Calculated properties

VHfZrNbO8 (I-4) by LAK (remark: doubtful: it includes the strain energy of another functional's geometry) → energy of mixing ΔE_mix (reference states: VHf2NbO8 and VZr2NbO8, both in space group I-4) 1.333 meV/atom